DFT results

baddeleyite-type hafnium(IV) oxide, mercury at the hafnium position, total spin moment of 0 μB in the +2 charge state and 1 μB in the +1 charge state | r²SCAN (remark: the host also self-traps holes; such barriers missed their lab check, and real ones can be far lower) | classical barrier for hole capture at charge state +1 (configuration-coordinate diagram): 0.08 eV | Marcus barrier for hole capture in charge state +1: 0.08 eV
low quartz (silicon(IV) oxide), nitrogen at the oxygen position, total spin moment of 1 μB in the 0 charge state and 0 μB in the -1 charge state | HSE (remark: such barriers missed their lab check, and real ones can be far lower) | Eb,n (classical, CC diagram, q = 0 before capture): 1.38 eV | non-radiative electron-capture barrier by Marcus theory, starting from charge state 0: 1.43 eV | Marcus barrier for hole capture in charge state -1: 1.10 eV
β-trisilicon tetranitride, platinum at an interstitial site, total spin moment of 0 μB in the 0 charge state and 1 μB in the -1 charge state | r²SCAN (remark: one charge is never the lowest (negative U); such barriers missed their lab check, and real ones can be far lower) | Eb,n (classical, CC diagram, q = 0 before capture): 0.08 eV | non-radiative electron-capture barrier by Marcus theory, starting from charge state 0: 0.08 eV | classical barrier for hole capture at charge state -1 (configuration-coordinate diagram): 1.91 eV | Marcus barrier for hole capture in charge state -1: 1.32 eV
diamond cubic Si in Fd-3m, interstitial Zn, net spin 0 μB at charge +2 and 1 μB at charge +1 | DD-r2SCAN (remark: such barriers missed their lab check, and real ones can be far lower) | classical barrier for hole capture at charge state +1 (configuration-coordinate diagram): 1.22 eV | Marcus barrier for hole capture in charge state +1: 1.35 eV
gallium mononitride, tin at the gallium position paired with a vacancy on the gallium sublattice, total spin moment of 1 μB in the -1 charge state and 0 μB in the -2 charge state | r²SCAN (remark: such barriers missed their lab check, and real ones can be far lower) | Eb,n (classical, CC diagram, q = -1 before capture): 0.07 eV | non-radiative electron-capture barrier by Marcus theory, starting from charge state -1: 0.13 eV | Marcus barrier for hole capture in charge state -2: 0.54 eV
4H-SiC in P63mc, F on C's site next to a vacancy of Si, on the hexagonal site of Si and the quasi-cubic site of C, net spin 1 μB at charge +2 and 2 μB at charge +1 | HSE (remark: may be a broken-symmetry spin state; such barriers missed their lab check, and real ones can be far lower) | classical barrier for hole capture at charge state +1 (configuration-coordinate diagram): 0.21 eV | Marcus barrier for hole capture in charge state +1: 0.20 eV